Computed values

Zn(H2SO4)2(HSO4)2 (P2_1/c)
functional: r2SCAN+rVV10
second-order elastic constant C46: -5.0 GPa

ScNiZn (P-62m)
functional: r²SCAN
second-order elastic constant C11: 154 GPa
second-order elastic constant C12: 91.6 GPa
second-order elastic constant C13: 100 GPa
second-order elastic constant C33: 126 GPa
second-order elastic constant C44: 41.5 GPa

MgSc2V2O8 (C2)
functional: r2SCAN+U
second-order elastic constant C11: 281 GPa
second-order elastic constant C12: 65.3 GPa
second-order elastic constant C13: 88.1 GPa
second-order elastic constant C22: 129 GPa
second-order elastic constant C23: 78.2 GPa
second-order elastic constant C33: 242 GPa

CdGa4As4S (R3m)
functional: r²SCAN
second-order elastic constant C11: 130 GPa
second-order elastic constant C12: 41.0 GPa
second-order elastic constant C13: 34.8 GPa
second-order elastic constant C33: 145 GPa
second-order elastic constant C44: 33.2 GPa
second-order elastic constant C14: -10.9 GPa

Zn2Cr3O8 (P-1)
functional: r2SCAN+U
second-order elastic constant C44: 29.3 GPa
second-order elastic constant C55: 31.5 GPa
second-order elastic constant C66: 97.3 GPa
second-order elastic constant C14: -3.7 GPa
second-order elastic constant C15: 2.8 GPa
second-order elastic constant C16: -9.3 GPa

Ba3Ag2Al4 (C2/m)
functional: r²SCAN
second-order elastic constant C44: 20.1 GPa
second-order elastic constant C55: 7.0 GPa
second-order elastic constant C66: 20.1 GPa
second-order elastic constant C15: 5.9 GPa
second-order elastic constant C25: 4.2 GPa
second-order elastic constant C35: -6.0 GPa

VIr5 (Cmmm)
functional: r²SCAN
second-order elastic constant C11: 578 GPa
second-order elastic constant C12: 246 GPa
second-order elastic constant C13: 250 GPa
second-order elastic constant C22: 588 GPa
second-order elastic constant C23: 228 GPa
second-order elastic constant C33: 582 GPa

La8CuIn2 (C2/m)
functional: r²SCAN
second-order elastic constant C44: 19.0 GPa
second-order elastic constant C55: 11.8 GPa
second-order elastic constant C66: 17.0 GPa
second-order elastic constant C15: -1.2 GPa
second-order elastic constant C25: 5.8 GPa
second-order elastic constant C35: -6.8 GPa

Sc3Ti4 (P6_3/m)
functional: r²SCAN
second-order elastic constant C11: 119 GPa
second-order elastic constant C12: 58.5 GPa
second-order elastic constant C13: 47.5 GPa
second-order elastic constant C33: 129 GPa
second-order elastic constant C44: 39.9 GPa

HfTa2Si (Cmcm)
functional: r²SCAN
second-order elastic constant C11: 263 GPa
second-order elastic constant C12: 106 GPa
second-order elastic constant C13: 148 GPa
second-order elastic constant C22: 349 GPa
second-order elastic constant C23: 121 GPa
second-order elastic constant C33: 302 GPa

CaSn2As2 (R-3m)
functional: r2SCAN+rVV10
second-order elastic constant C11: 111 GPa
second-order elastic constant C12: 32.4 GPa
second-order elastic constant C13: 28.4 GPa
second-order elastic constant C33: 64.8 GPa
second-order elastic constant C44: 46.4 GPa
second-order elastic constant C14: -19.3 GPa

La3Ni3Cu (Cmcm)
functional: r²SCAN
second-order elastic constant C11: 106 GPa
second-order elastic constant C12: 67.5 GPa
second-order elastic constant C13: 61.9 GPa
second-order elastic constant C22: 83.9 GPa
second-order elastic constant C23: 69.8 GPa
second-order elastic constant C33: 78.9 GPa